First-principles data

* magnesium selenide (MgSe) in P42/mnm, point defect As(Se), substituted fraction x = 1/16: PBEsol substitution energy 2.9 eV
* Mg4AsSe2I in I-4: HLE17 (remark: doubtful) hole mass (harmonic mean over directions) 1.499 m_e
* Sb3AsN4O4 in P1: PBEsol mean electron mass 0.48 electron masses
* Ta2W4Ga5B3 in C2: PBEsol density of states within about 0.4 eV of the Fermi level 0.470 states/eV per atom
* Pd4Co3CuO8 in R-3m: PBEsol density of states within about 0.4 eV of the Fermi level 0.494 states/eV per atom, spin polarisation near the Fermi level -12.44 %, largest spin moment on one atom 0.652 μB, energy of mixing from PdCoO2 and PdCuO2 in the R-3m structure 3.034 meV/atom
* WPt6Zn in P4/mmm, neutral Zn vacancy, 32-atom cell: r2SCAN+SOC density of states within about 0.4 eV of the Fermi level 0.577 states/eV per atom
* In5Ga3Se5S3 in P3m1: RS-DDH computed widest gap near the Fermi level 1.444 eV, computed gap between filled and empty levels 1.444 eV
* ScHfPt4In2 in P-6m2, point defect In(Pt)^0 (next to 1 Hf, 3 In, 4 Pt and 3 Sc), 32-atom cell, μ_i = μ_i(pure element): GAM (remark: doubtful: it includes the strain energy of another functional's geometry) defect formation energy 1.3 eV
* Fe3Co5 in P3m1, point defect Au(Co) (site 1 of 5), 20% Au substitution: AM05 density of states within about 0.4 eV of the Fermi level 1.238 states/eV per atom, spin polarisation near the Fermi level -61.85 %, largest spin moment on one atom 2.701 μB
* W2Te3Se3 in P-1: rVV10 energy of formation 0.0 eV per atom
* BaSb2P in C2/m: SOGGA11 (remark: doubtful: it relaxed to a cell whose proportions differ from the given one's by over 8%) volume 32 Å³ per atom
* V2RhPt3 in Pmm2, (110) surface, 6.6 Å film: PBEsol work function 5.2 eV
* PbHg3Te4 in P-43m: r2SCAN lattice constant a 6.762 Å
* M-type lutetium tantalate, point defect Cd(Ta), 25% Cd substitution: MVS net spin moment of the cell 3.002 μB, largest spin moment on one atom 0.652 μB
* La5P4As in Immm: HSE06 (remark: doubtful: the gap is so narrow that the bands may be crossed or inverted) computed smallest direct gap 0.474 eV
* RuCo2CuAl4 in C2/m, point defect Mn(Co), substituted fraction x = 1/8: r2SCAN lattice constant a 5.644 Å, lattice constant b 5.645 Å, lattice constant c 6.749 Å, mean distance from the doped site to its 8 nearest neighbours 2.452 Å, change in volume per atom 0.206 %
* Sc2In3 in P4/m: PBEsol bulk modulus 71 GPa
* MnCo2Sn in P4/mmm: PBEsol+DMFT largest lasting moment of a d shell in the paramagnet 3.598 μB, largest instantaneous moment of a d shell 3.738 μB
* Ga2Al3As3Sb2 in Imm2, (010)-oriented surface, t_film = 8.3 Å: LDA (remark: doubtful: it includes the strain energy of another functional's geometry) surface energy 0.8 J/m²
* Cu9ZnGa2 in P4/mmm, point defect V(Cu)^0 (site 1 of 4), 48-atom cell, μ_i = μ_i(pure element): r2SCAN defect formation energy 1.0 eV
* CsK2OsO4 in I-4m2, (100)-oriented surface, t_film = 12.8 Å: HSE06 computed band gap 1.1 eV
* Ti10PtSb5 in I422, point defect V(Ti)^0 (15-fold site), periodic cell with 32 atoms: HSE06 density of states within about 0.4 eV of the Fermi level 0.601 states/eV per atom
* Sc3FeC4 in Immm: r2SCAN+rVV10 net moment 0.2 μB per atom
* NiAu3 in P4/mmm, (110)-oriented surface, t_film = 4.1 Å: HSE03 (remark: doubtful) work function 5.2 eV
* MgInAl in P4/nmm, (100)-oriented surface, t_film = 10.8 Å: HSE06 (remark: doubtful: it includes the strain energy of another functional's geometry) surface energy 0.6 J/m²
* Fe5B2 in Cmmm: AM05 (remark: doubtful: it includes the strain energy of another functional's geometry) energy of formation -0.2 eV per atom
* Lu5ScIrO12 in P1: r2SCAN+D3(BJ) net moment 0.2 μB per atom
* Mn4Al3Zn in I4/mmm: RPA@PBEsol (remark: doubtful: it includes the strain energy of another functional's geometry) energy of formation -0.2 eV per atom
* Au6CuIn2 in P42/mnm, (100) surface, 8.8 Å film: HSE06 computed band gap 0.0 eV
* Hf4SSeTe6 in Pm: LDA (remark: doubtful: it includes the strain energy of another functional's geometry) energy of formation -0.8 eV per atom
* Cs5AuAs2 in R-3m, (11-20)-oriented surface, t_film = 15.3 Å: AM05 (remark: doubtful: it includes the strain energy of another functional's geometry) surface energy 0.3 J/m²
* LaZnGa3 in P21/m, (001)-oriented surface, t_film = 5.7 Å: HISS (remark: doubtful) work function 3.7 eV